Computed values

wurtzite Al$_{0.67}$Sc$_{0.33}$N with 8.33% Ga on the cation sublattice, (0001) epitaxial film, +2% biaxial strain, alloy modeled by one Al$_{28}$Sc$_{16}$Ga$_4$N$_{48}$ SQS by LDA (remark: the same calculation in HSE06 missed its lab check) -> computed band gap (counting any defect levels) 2.6 eV
Mo (110), bare, Mo(C6H6)2 adsorbed, in-plane cell area 1.12 nm² by r²SCAN+rVV10 (remark: crowded by its periodic images; the adsorbed molecule has a nearly broken bond) -> change in the cell's dipole moment on adsorption (positive if its positive end points outward) 0.79 e Å, change in work function on adsorption -1.34 eV, zero-point correction to the adsorption energy -0.28 eV, harmonic entropy of adsorption (250 °C, 1 bar) -191 J/(mol K)
the gas-phase dissociation InCl(OMe)⁻ → In(OMe)⁻ + Cl by ωB97M-V//ωB97X-D3(BJ) (remark: not checked against measurements) -> dissociation energy at 0 K 4.88 eV
amorphous InGaZnO4, Zn atom (bonded to 4 O at 1.89 to 1.98 Å), defect-free, quenched sample 1 by HSE06 on r²SCAN geometries (remark: such values missed their lab check; a learned potential made the glass) -> quadrupole coupling C_Q of ⁶⁷Zn -13.0 MHz
wurtzite ZnO (P6$_3$mc, No. 186), Ti atom occupying a Zn lattice site, defects of charge +2 at 1×10²⁰ cm⁻³, no scattering by free electrons or holes, mean over crystal directions by PBEsol (partly with r²SCAN force constants) + T-matrix and Boltzmann transport (remark: the same calculation in r2SCAN missed its lab check on dopants that give free carriers; the defect's scattering is probably a little low) -> lattice thermal conductivity at 300 K (with only the defect's force-constant change) 36.0 W/(m K)
Ga$_2$O$_3$ in the amorphous phase, O atom (bonded to 4 Ga; 3.31 Å from the defect) at an O vacancy holding one H (charge +1; as H on metal; the missing O was bonded to 3 Ga; nearest metals Ga at 1.8 Å, Ga at 1.9 Å, Ga at 2.4 Å, Ga at 3.3 Å and Ga at 3.6 Å) by LAK on r²SCAN geometries (remark: such values missed their lab check; a learned potential made the glass; the sign means little, as η is near 1) -> quadrupole coupling C_Q of ¹⁷O 2.53 MHz
Cu (111), bare, HfCl4 adsorbed on a full inhibitor layer of pyrrole (bound by pyrrole → C4H4N* + ½ H2; 4.0 per nm²), 1.48 nm² supercell, gas pressure 10 Pa by transition-state theory on rev-vdW-DF2//r²SCAN+rVV10 (remark: not checked against measurements; the inhibitors move aside, over an unknown barrier; with estimated vibrations) -> log10 of the equilibrium fractional coverage by the intact molecule, ignoring reactions (250 °C) -4.6
SiMe3(OMe) adsorbed on α-cristobalite SiO2(101) with 2.4 OSiMe3 and 2.4 OH per nm², coverage 0.61 per nm², intact by rev-vdW-DF2//r²SCAN+rVV10 (remark: not checked against measurements; distant slab atoms move, so it may depend on the cell's size; one of several forms of this termination) -> adsorption energy (negative if bound) -0.57 eV
gas-phase dissociation CH3C≡CH → C2H + CH3, parent molecule: propyne by CCSD(T)//ωB97X-D3(BJ) (remark: not checked against measurements) -> bond dissociation energy at 0 K 5.38 eV
the transition state of the gas-phase abstraction Ru(cymene)(chd) + H → Ru(cyclo[CH2CHCHCHCHCH])(cymene) + H2, doublet path; chd: 1,3-cyclohexadiene, cymene: p-cymene by ωB97X-D3(BJ) -> magnitude of the imaginary frequency 1168 cm-1, total Hirshfeld charge on the first reactant's atoms 0.05 e, net spin population on the first reactant's atoms 0.55
gas-phase reaction ZnEt2 + H2O → ZnEt(OH) + C2H6 by PBE0-D3(BJ) (remark: not checked against measurements; the barrier from the reactants' complex may be much higher) -> activation enthalpy at 298 K (one step, from separated reactants) 65.6 kJ/mol, activation entropy at 298 K and 1 bar (one step, from separated reactants) -144 J/(mol K)
reaction Ir(EtCp)(cod)* → Ir(cod)* + (EtCp)* on Ir(111) precovered with 5.0 O per nm², 1.61 nm² cell, cod: 1,5-cyclooctadiene by harmonic transition-state theory on RPBE//rev-vdW-DF2 (remark: the saddle is mainly another motion than the bond's breaking; may be too fast, as any rise to the separated fragments isn't counted) -> log10 of the forward rate constant in s⁻¹ (200 °C) -4.3, log10 of the forward rate constant in s⁻¹ (300 °C) -1.2, log10 of the forward rate constant in s⁻¹ (400 °C) 0.9